Calculated properties

crystal & symmetry & functional & stiffness matrix element C44 [GPa] & Hill-averaged Poisson ratio & longitudinal sound velocity v$_l$ (polycrystalline) [km s⁻¹] & v$_t$ (polycrystal) [km s⁻¹] & Debye temperature from elastic wave velocities [K] \\
\hline
LiBaAlSb$_2$ & I$\bar{4}$m2 & DFT-PBEsol & 16.92 & 0.275 & 3.702 & 2.064 & 227.7 \\